Calculated properties

- Pd3AuSn2Sb6(0001) surface [R-3, no. 148], film 3.8 angstroms in thickness: PET-OMAD-S (machine-learned potential) γ_surf 0.49 J/m2
- GaAlBAs3(010) surface [Cm, no. 8], film 7.5 angstroms in thickness: PBEsol ionization energy 5.07 eV
- Fe7Si(100) surface [I4/mmm, no. 139], film 3.9 angstroms in thickness: LDA magnetic moment per atom 2.01 μB per atom
- nickel phosphorus triselenide (NiPSe3) [C2/m, no. 12], sheet, number of layers: 1: HSE06 (remark: not the ground state) E_vac − E_CBM 4.03 eV